DFT results

Compound, System, Theory, Remark, Result
dissociation of adsorbed Mo(NH₃)(OH) into adsorbed Mo(NH₂)(OH) and H on Mo/N-terminated β-Mo₂N(001), -, RPBE//rev-vdW-DF2, this method puts whole depositions too far uphill; the program warned about an electronic state, ΔrE for separately adsorbed species -0.93 eV
elementary step CH₃NH* + * → CH₃N* + H* on tetragonal WSi₂(112) with Si termination, -, RPBE//rev-vdW-DF2, not checked against measurements, ΔrE for separately adsorbed species 0.19 eV
reaction Ir(C2H4)2(Cp)* → Ir(C2H4)(Cp)* + C2H4* on Ir(211), -, RPBE//rev-vdW-DF2, this method puts whole depositions too far uphill, ΔrE for separately adsorbed species -2.12 eV
MoO₂I₂* → MoO₂I* + I* on Mo(110) precovered with 8.9 C/nm², surface cell area 1.12 nm², optB88-vdW//rev-vdW-DF2, "this method puts whole depositions too far uphill; the surface itself rearranges; the layer rearranges into a higher form than its reference, and a lower one may exist; it may split as it lands; the layer has a lower arrangement that the search missed; may include a further rebuilding of the surface; the products may have a lower form, or attract", ΔrE for separately adsorbed species 0.14 eV
α-cristobalite SiO₂(101) with a single-silanol surface concentration of 4.9 × 10¹⁴ cm⁻², "reaction O-SiH(NMe2)2* + NH2 → O-SiH(NMe2)(NMeCH2)* + NH3 (hydrogen abstraction by a radical; following O-H* + SiH(NMe2)3 → O-SiH(NMe2)2* + HNMe2; the grafted Si is bonded to one O of the surface), 1.63 nm² supercell", HSE06-D3(BJ)//r2SCAN+rVV10 with a CCSD(T) cluster correction, not checked against measurements, "reaction energy from separated reactants to separated products -0.63 eV; ΔE (separated reactants → adsorbed products, before desorption) -0.77 eV; volatile by-product desorption energy 0.14 eV"
the reaction SiHN(CH3)2* → N(CH3)2* + SiH* on Si-terminated C54-TiSi2(111), -, r2SCAN+rVV10//rev-vdW-DF2, not checked against measurements, ΔrE for separately adsorbed species 0.06 eV
GaP(110) surface without adsorbates, "reaction N (adatom) + P (top layer) → N (top layer) + P (adatom) (an adatom's exchange into the top layer), 1.25 nm² surface cell", HSE06-D3(BJ)//r2SCAN+rVV10, not checked against measurements, reaction energy 0.96 eV; ΔE to the best-site product found -0.15 eV
amorphous Al2O3 with 7.2 OH per nm², "reaction [C6H5O]* + MoO2Cl2 → Cl* + [C6H5O]MoO2Cl at a full inhibitor layer of phenol (bound by phenol + OH* → C6H5O* + H2O; 3.6 per nm²), less one molecule per cell,, 1.11 nm² cell", r2SCAN+rVV10, not checked against measurements; one patch of a glass that a learned potential made; the slab has a lower form, energy of the adsorbed products relative to the separated reactants -0.64 eV; reaction energy from the separated reactants to the separated products 0.56 eV